Computed values

Compound, Space group, Theory, Remark, Highest phonon wavenumber at q = 0 (without LO–TO splitting) [cm⁻¹]
monoclinic In₂SiGeO₇, "Cm, no. 8", MACE-MPA-0+D3(BJ) (machine-learned potential), without LO-TO splitting, 1024
rhombohedral In₃GaMg₂O₈, "R3̄m, no. 166", PBEsol, without LO-TO splitting, 609